ordered Cd0.4Hg0.4Zn0.2Te (R3m, rhombohedral) by PBEsol → formation enthalpy -0.27 eV per atom
PtAuGe8 (C222, orthorhombic) by PBEsol → formation enthalpy -0.04 eV per atom